[r2SCAN] Au₂RhSc (space group I4̄m2, tetragonal): electronic density of states N(E_F) with SO coupling = 0.41 per eV per atom
[r2SCAN] Ir₈MgLa₃ (space group R3m, rhombohedral): electronic density of states N(E_F) with SO coupling = 0.79 per eV per atom, spin-orbit-corrected cohesive energy E_coh = 6.00 eV atom⁻¹
[r2SCAN] ZnIr₄Y₂Ge₃ (space group P4̄m2, tetragonal): electronic density of states N(E_F) with SO coupling = 0.55 per eV per atom
[r2SCAN] AlPt₄Mn₃ (space group I4/mmm, tetragonal): electronic density of states N(E_F) with SO coupling = 0.19 per eV per atom, spin-orbit-corrected cohesive energy E_coh = 5.04 eV atom⁻¹
[r2SCAN] Cu₅Ir (space group C2/m, monoclinic): electronic density of states N(E_F) with SO coupling = 0.54 per eV per atom, spin-orbit-corrected cohesive energy E_coh = 4.26 eV atom⁻¹
[r2SCAN] ordered Hf₀.₅Ti₁.₅CS (space group P3m1, trigonal): electronic density of states N(E_F) with SO coupling = 0.20 per eV per atom, spin-orbit-corrected cohesive energy E_coh = 6.56 eV atom⁻¹
[r2SCAN] Co₄U₃Ge₇ (space group I4/mmm, tetragonal): electronic density of states N(E_F) with SO coupling = 0.82 per eV per atom
[r2SCAN] CuPtMgY (space group F4̄3m, cubic): electronic density of states N(E_F) with SO coupling = 0.54 per eV per atom, spin-orbit-corrected cohesive energy E_coh = 4.34 eV atom⁻¹
[r2SCAN+rVV10] Mo₆CaTe₈ (space group R3̄, rhombohedral): electronic density of states N(E_F) with SO coupling = 0.37 per eV per atom
[r2SCAN] Au₂PtSc (space group I4/mmm, tetragonal): electronic density of states N(E_F) with SO coupling = 0.39 per eV per atom
[r2SCAN+rVV10] GaHg₂Cl (space group P2₁/m, monoclinic): electronic density of states N(E_F) with SO coupling = 0.12 per eV per atom
[r2SCAN] Sn₆Ir₄Zr (space group I4̄2m, tetragonal): electronic density of states N(E_F) with SO coupling = 0.35 per eV per atom
[r2SCAN] hexagonal close-packed Re: electronic density of states N(E_F) with SO coupling = 0.64 per eV per atom
[r2SCAN] Pd12Pt3Zn (space group P4/mmm): electronic density of states N(E_F) with SO coupling = 1.42 per eV per atom
[r2SCAN] Pd₉Ta₂Zr (space group I4/mmm, tetragonal): electronic density of states N(E_F) with SO coupling = 0.32 per eV per atom
[r2SCAN] Ca2Au3InAl4 (space group P-4m2): electronic density of states N(E_F) with SO coupling = 0.41 per eV per atom